compound & symmetry & theory & result \\
\hline
CaMn$_2$Cm$_2$Ti$_2$O$_{12}$ & P1 & r2SCAN+U & mean Bader basin volume (Ca) 10.9 Å³; mean Bader basin volume (Mn) 6.5 Å³; mean Bader basin volume (Cm) 15.9 Å³; mean Bader basin volume (Ti) 6.7 Å³; mean Bader basin volume (O) 12.2 Å³ \\
CaAgBiTe3 & P21/m & r2SCAN+rVV10 & energy above hull 64 meV/atom; cohesive energy 3.28 eV/atom; density 6.67 g/cm³; formation energy with spin-orbit coupling -0.666 eV/atom \\